Computed values

TiCuPt [P6₃/mmc], constrained to the TiIrPt lattice | optB88-vdW | mean density of states in a window of roughly ±0.2 eV centred on E_F: 0.788 states/eV per atom
Si₃GeS₄Se₄ [Imm2] | HSE06+D3(BJ) | average electron effective mass: 0.33 m_0
aluminum orthoarsenate (AlAsO₄) [P3₁21], under biaxial strain of +1.5% in the (0001) plane | DD-RSH-CAM | calculated E_g (direct): 9.508 eV
Ca₂Al₂In [Immm] | rVV10 | mean density of states in a window of roughly ±0.2 eV centred on E_F: 0.637 states/eV per atom